According to LDA, HfTi<sub>5</sub>Ge<sub>4</sub> (P4/m) has a computed bandgap of 0.00 eV.
According to BLYP, CaAu<sub>2</sub>Sn<sub>7</sub> (I4/mmm) has a DOS within ~0.2 eV of E<sub>F</sub> of 0.541 states/eV per atom.
According to HSE06, MgZnTe<sub>2</sub> (Pmn2<sub>1</sub>) (+1% [100] uniaxial strain) has a computed bandgap of 2.57 eV.
At the r²SCAN level, Na<sub>2</sub>AlBO<sub>4</sub> (I-4) shows a computed bandgap of 5.52 eV.
At the LDA level, Ti<sub>2</sub>Cu<sub>4</sub>Ni<sub>2</sub>B (I4/mmm) (remark: doubtful: it includes the strain energy of another functional's geometry) shows a formation energy per atom of -0.03 eV atom⁻¹.
According to rev-vdW-DF2, InPTe (C2/m) has a computed bandgap of 0.00 eV.
According to r²SCAN, SrTa<sub>2</sub>O<sub>6</sub> (strontium metatantalate) (P-31m) ((10-10)-plane biaxial strain: +2.4%) has a ΔE vs. the undeformed cell of 7.651 meV atom⁻¹ and a mean in-plane stress (negative in compression) of 3.640 GPa.
According to PBEsol+DMFT, Ta<sub>2</sub>Co (I4/mcm) has a maximum dynamically screened moment of a d shell in the paramagnetic state of 0.077 Bohr magnetons, an instantaneous d-shell moment (maximum over sites) of 1.435 Bohr magnetons and a m*/m<sub>band</sub> of 1.075.
According to BEEF-vdW, CrRuFe<sub>2</sub> (P4/mmm) (+1.6% [110] uniaxial strain) (remark: doubtful) has a magnetic moment of 0.64 Bohr magnetons per atom.
According to r2SCAN+D3(BJ), C<sub>18</sub>H<sub>12</sub>P<sub>4</sub> (P-1) (external pressure of 2 GPa) has an average electron effective mass of 0.45 m₀.
At the HISS level, P<sub>13</sub>C<sub>2</sub> (R-3m) shows a DOS within ~0.4 eV of E<sub>F</sub> of 0.280 states/eV per atom.
At the HSE06 level, SnHfMoS<sub>6</sub> (P3m1) (external pressure of 2 GPa) shows a computed bandgap of 0.00 eV.
According to r²SCAN, LaScAl<sub>2</sub>O<sub>6</sub> (Imm2) ((001)-plane biaxial strain: +0.8%) has a distance from Sc to its farthest first-shell neighbor of 2.186 Å and a relative change in the (001) interplanar spacing of -0.467 %.
At the PBEsol level, PbCrF<sub>4</sub> (C2/m) shows an incompressibility of 47 GPa.
According to PBEsol, LaSmRh<sub>4</sub>Si<sub>4</sub> (Cmmm) has a DOS within ~0.2 eV of E<sub>F</sub> of 1.264 states/eV per atom and a near-E<sub>F</sub> spin polarization of 65.05 %.
According to MVS, V8Ta (I4/mmm) has a DOS within ~0.2 eV of E<sub>F</sub> of 1.481 states/eV per atom.